First-principles data

Task: estimate the DFT (r2SCAN) result for ordered Sr₀.₈Ca₀.₂S (No. 139).
Answer: heat of formation -2.47 eV per atom

Q: What does TM give for MgIn₃ (No. 69)?
A: The D(E) averaged from about 0.4 eV below to about 0.4 eV above E_F is 0.410 states/eV per atom.

Q: What does DFT (r2SCAN) give for BeMg₃Te₃S (No. 8)?
A: The directionally averaged hole effective mass (harmonic mean) is 0.455 mₑ, the maximum phonon frequency at Γ (simulation cell) is 437.5 cm-1 and the alloy formation enthalpy from the Cm parent compounds BeMg₃Te₄ and BeMg₃S₄ is 2.075 meV/atom.

Task: estimate the DFT-LDA result for Bi₄Sb₂S₃ (No. 164).
Answer: theoretical VBM–CBM gap 0.35 eV

Q: What does HSEsol give for BAl3P3As (Pmm2)?
A: The theoretical minimum direct energy gap is 1.486 eV.

Q: What does DFT (r2SCAN) give for SrMg₆Ga₂ (No. 123)?
A: The heat of formation is -0.21 eV per atom.

Q: What does optPBE-vdW give for Heusler MnPd₂Sn?
A: The lowest zone-centre optic mode frequency (negative when imaginary) is 98.51 cm-1.

Task: estimate the DFT-LDA result for ordered Mo₀.₂₅W₀.₇₅Te₂ (No. 187).
Answer: V/N 27.2 A^3/atom

Q: What does r2SCAN+D3(BJ)-ATM give for Na₂HfCl₄Br₂ (No. 87)?
A: The heat of formation is -2.04 eV per atom.

Task: estimate the RPA@PBEsol result for TaFeRh₂ (No. 123) (remark: doubtful: it includes the strain energy of another functional's geometry).
Answer: heat of formation -0.41 eV per atom

Q: What does SevenNet-l3i5 (machine-learned potential) give for BeTe (P42/mnm) (-2% uniaxial strain along [110])?
A: The V/N is 23.8 A^3/atom.

Q: What does DFT (PBEsol) give for ordered MgS₀.₆Se₀.₂Te₀.₂ (No. 44) (+4.5% [100]/[010] shear strain)?
A: The lowest zone-centre optic mode frequency (negative when imaginary) is 44.09 cm-1, the direction-averaged optical dielectric constant is 4.663 and the long-wavelength index of refraction (isotropic average) is 2.159.

Task: estimate the DFT (PBEsol) result for Pb₃Nb₂O₈ (No. 166).
Answer: V/N 15.9 A^3/atom

Task: estimate the DFT (r2SCAN) result for Ti3Au (P4/mmm) (+2% biaxial strain in the (001) plane).
Answer: D(E) averaged from about 0.2 eV below to about 0.2 eV above E_F 0.959 states/eV per atom, Fermi velocity averaged over the Fermi surface 2.307 10⁵ m/s, E(ε) − E(0) 3.103 meV/atom and average of the two in-plane principal stresses (tension taken as positive) 1.136 GPa

Task: estimate the DFT (r2SCAN) result for ScAuO2 (R-3m) (remark: doubtful: two programs disagree under PBEsol).
Answer: m_e* 0.63 mₑ

Q: What does GFN1-xTB (tight binding) give for Ga₄BAs₅ (No. 160) (-1% uniaxial deformation along [112̄0])?
A: The V/N is 21.7 A^3/atom.